First-principles data

[r²SCAN+rVV10//rev-vdW-DF2] elementary step CH3CH2OH* + F* ⟶ CH3CH2O* + HF* on F-precovered Ru(0001) at 11.8 F per nm², 1.02 nm² cell (remark: not checked against measurements; an adsorbed state may be short-lived): reaction energy for separately adsorbed reactants and products = -0.44 eV